Computed values

Within DFT (LDA), NbWNi₂Ge₂ in Pmn2₁, orthorhombic (remark: doubtful: it includes the strain energy of another functional's geometry) is found to have an E_mix (ref. NbNiGe and WNiGe, both Pnma) of -11.70 meV/atom.